DFT results

ZrTi3Mo4Si8 in C2, -0.75% axial strain in the [100] direction
functional: DFT-PBEsol
density of states within about 0.4 eV of the Fermi level: 0.607 states/eV per atom
energy relative to the unstrained cell: 0.361 meV/atom
uniaxial stress, positive in tension: -0.793 GPa

TaNbC2 in Fd-3m
functional: MS2
density of states within about 0.4 eV of the Fermi level: 0.329 states/eV per atom

InSb (indium(III) antimonide) in Pmmn
functional: DFT-PBE
density of states within about 0.4 eV of the Fermi level: 0.452 states/eV per atom

TiN (titanium mononitride)
functional: r2SCAN+rVV10
density of states within about 0.4 eV of the Fermi level: 0.400 states/eV per atom

ZrTiV2O8 in C222, -0.5% axial strain in the [100] direction
functional: DFT (r2SCAN)
density of states within about 0.4 eV of the Fermi level: 0.401 states/eV per atom
spin polarisation near the Fermi level: 99.48 %
largest spin moment on one atom: 1.045 μB

Cr2MoO9 in Cmmm, same cell size and shape as W2MoO9
functional: DFT-PBEsol
density of states within about 0.4 eV of the Fermi level: 0.401 states/eV per atom
spin polarisation near the Fermi level: -17.65 %
largest spin moment on one atom: 0.121 μB

Cr4OSe3Cl4 in Pmm2
functional: rev-vdW-DF2
remark: doubtful
density of states within about 0.4 eV of the Fermi level: 0.295 states/eV per atom
spin polarisation near the Fermi level: 95.41 %

Hf4CN2 in Cmme, pressure: 2.5 GPa
functional: PW91
density of states within about 0.4 eV of the Fermi level: 0.479 states/eV per atom

HfTi2WO8 in Imm2
functional: WC
density of states within about 0.4 eV of the Fermi level: 0.449 states/eV per atom
spin polarisation near the Fermi level: 38.35 %
largest spin moment on one atom: 0.927 μB

Nb3W3C5 in Cm, +1.6% biaxial strain parallel to (001)
functional: DFT-PBE
density of states within about 0.4 eV of the Fermi level: 0.408 states/eV per atom
energy relative to the unstrained cell: 7.594 meV/atom
mean in-plane stress, positive in tension: 6.933 GPa

Ni2PAs in Amm2
functional: DFT-PBEsol
density of states within about 0.4 eV of the Fermi level: 0.531 states/eV per atom

CrTiVN3 in P-3m1
functional: DFT-PBEsol
density of states within about 0.4 eV of the Fermi level: 0.629 states/eV per atom
spin polarisation near the Fermi level: 3.09 %
largest spin moment on one atom: 2.049 μB